First-principles data

Calculations on TaSn2 in Fddd (at 300 K) with r2SCAN yield a median phonon mean free path for heat conduction of 44 nm, a median group speed of heat-conducting phonon modes of 2.1 km/s and a median lifetime of heat-carrying phonons of 19 ps.
Calculations on Ca11C2N10 in P4_2/mnm with r2SCAN yield an average second-order on-site IFC of Ca atoms of 124 N/m, an average second-order on-site IFC of C atoms of 837 N/m and an average second-order on-site IFC of N atoms of 259 N/m.
Calculations on Mg2SiSe4 in I-42m with r2SCAN+rVV10 yield a lattice vibrational free energy at 50 K of 37 meV/atom, a lattice vibrational free energy at 100 K of 32 meV/atom, a lattice vibrational free energy at 200 K of 13 meV/atom, a lattice vibrational free energy at 298 K of -16 meV/atom, a lattice vibrational free energy at 600 K of -147 meV/atom and a lattice vibrational free energy at 1000 K of -379 meV/atom.
With r2SCAN, we obtain for ScYO2S in P4mm a r.m.s. amplitude of thermal vibration of Y along the c-axis at T = 298 K of 0.081 angstrom, a u_rms,⊥c(Y, 298 K) of 0.071 angstrom, a r.m.s. amplitude of thermal vibration of Sc along the c-axis at T = 298 K of 0.076 angstrom, a u_rms,⊥c(Sc, 298 K) of 0.067 angstrom, a r.m.s. amplitude of thermal vibration of O along the c-axis at T = 298 K of 0.093 angstrom and a u_rms,⊥c(O, 298 K) of 0.072 angstrom.
Calculations on HgNaF3 in P2_13 with r2SCAN (remark: without LO-TO splitting) yield a highest optical phonon frequency at Γ of 405 1/cm.
With r2SCAN, we obtain for ZrHfGe2O8 in I-4m2 a shortest Ge–O distance of 1.74 angstrom, a shortest Hf–O distance of 2.12 angstrom and a shortest Zr–O distance of 2.13 angstrom.
Calculations on n-type conduction in Sr2Sb2O2S3 in C2/m with HSE06+SOC yield a Seebeck coefficient α for a doping density of 1e+18/cm³ at 600 K of -590 μV/K, a Seebeck coefficient α for a doping density of 1e+19/cm³ at 600 K of -394 μV/K, a Seebeck coefficient α for a doping density of 1e+20/cm³ at 600 K of -210 μV/K and a Seebeck coefficient α for a doping density of 1e+21/cm³ at 600 K of -64 μV/K.
Calculations on K2B12H12 in Fm-3 (T = 300 K) with r2SCAN yield a frequency below which phonons contribute 50% of κ_L in 100 nm grains of 55 1/cm and a frequency below which phonons contribute 90% of κ_L in 100 nm grains of 99 1/cm.
Calculations on Ba7SnB6O18 in R-3 with r2SCAN (remark: without LO-TO splitting) yield a highest optical phonon frequency at Γ of 1316 1/cm.
Calculations on In2ZnTe2Se2 in P1 with r2SCAN+rVV10 yield a max. phonon frequency of 225 1/cm, a highest zone-centre LO frequency of 225 1/cm, a DOS-weighted average phonon frequency ω_av of 126 1/cm, a θ_D (from mean phonon frequency) of 241 K, a max. phononic bandgap width of 14 1/cm and an E_ZPE of 23.4 meV/atom.
With r2SCAN+SOC, we obtain for holes in Sr2Ta2O7 in Cmcm a Seebeck coefficient α for a doping density of 1e+18/cm³ at 600 K of 765 μV/K, a Seebeck coefficient α for a doping density of 1e+19/cm³ at 600 K of 566 μV/K, a Seebeck coefficient α for a doping density of 1e+20/cm³ at 600 K of 369 μV/K and a Seebeck coefficient α for a doping density of 1e+21/cm³ at 600 K of 180 μV/K.
Calculations on TiRhCa2O6 in P2_1/c (T = 600 K) with r2SCAN yield a frequency below which phonons contribute 50% of κ_L of 83 1/cm and a frequency below which phonons contribute 90% of κ_L of 203 1/cm.
Calculations on CaLaAgF6 in P3 with r2SCAN yield an ordinary refractive index of 1.638 and a n (E ∥ c) of 1.647.
With r2SCAN, we obtain for Zr3LaF15 in R3m a powder SHG coefficient of 0.24 pm/V, a maximum SHG coefficient d for parallel pump and harmonic polarizations of 0.35 pm/V and a nonlinear optical Miller delta δ_M of 0.081 pm/V.
With r2SCAN, we obtain for Gd2VO8As in I-4m2 (T = 300 K) a κ_L along a of 7.8 W/(m·K), a κ_L,b of 7.8 W/(m·K) and a c-axis phonon thermal conductivity k_ph of 9.5 W/(m·K).
Calculations on n-type conduction in Ti7Ca2O16 in R-3 with HSE06+SOC (remark: The electrons are so heavy that they may hop rather than move in bands, which the calculation assumes) yield a Seebeck coefficient α for a doping density of 1e+18/cm³ at 600 K of -855 μV/K, a Seebeck coefficient α for a doping density of 1e+19/cm³ at 600 K of -657 μV/K, a Seebeck coefficient α for a doping density of 1e+20/cm³ at 600 K of -458 μV/K and a Seebeck coefficient α for a doping density of 1e+21/cm³ at 600 K of -259 μV/K.
Calculations on CuBaN in C2/c with HSE06+SOC yield an electrical conductivity divided by relaxation time (undoped, third-best conducting axis, 300 K) of 1.9e-05 ×10¹⁸ per Ω m s, an electrical conductivity divided by relaxation time (undoped, third-best conducting axis, 600 K) of 0.013 ×10¹⁸ per Ω m s and an electrical conductivity divided by relaxation time (undoped, third-best conducting axis, 900 K) of 0.15 ×10¹⁸ per Ω m s.
Calculations on UO2(O2)·4H2O in C2/c with r2SCAN and r2SCAN+rVV10 yield an ε(0) of 5.5.
Calculations on chalcopyrite ZnSnAs2 in I-42d with r2SCAN yield a fixed-lattice el-ph contribution to dE_g/dT at room temperature of -0.17 meV/K, an electron-phonon zero-point renormalization of the band gap (fixed lattice) of -21 meV and an electron-phonon renormalization of the band gap at room temperature (fixed lattice) of -58 meV.
Calculations on Cr2MgGe4O12 in C2 with r2SCAN+U and HSE06 yield an ε(0) of 8.7.
Calculations on Rb2Bi2Se3O9F2 in Cm with r2SCAN yield an ε_∞ of 3.56, a lattice contribution to the permittivity ε_latt of 19.5, an optical index n of 1.89, a refractive index anisotropy (Δn) of 0.124, a reflectance R (hν < E_g) of 0.094 and an electronic polarisability of 33.4 Å³ per formula unit.
With HSE06+SOC, we obtain for positive charge carriers (holes) in half-Heusler BiIrHf a (S²σ/τ)_max at T = 600 K subject to abs(S) ≥ 100 μV/K of 17 ×10¹⁰ W/(m K² s).
With r2SCAN, we obtain for CuY3GeSe7 in P6_3 a piezoelectric stress coefficient e_33 maximized over crystal orientation of 1.52 C/m², a maximum longitudinal piezoelectric strain coefficient of 64.1 pC/N, a largest shear piezoelectric strain coefficient of 68.0 pC/N, a hydrostatic piezoelectric strain coefficient (magnitude) of 20.3 pC/N, a maximum longitudinal piezoelectric voltage coefficient of 246 mV m/N and a maximum piezoelectric coupling k² for the thickness mode of 22.1 %.
With HSE06, we obtain for ZrY3O6 in R-3 an ε_∞ of 6.07, an optical index n of 2.46, a refractive index anisotropy (Δn) of 0.912, a reflectance R (hν < E_g) of 0.178 and an electronic polarisability of 21.7 Å³ per formula unit.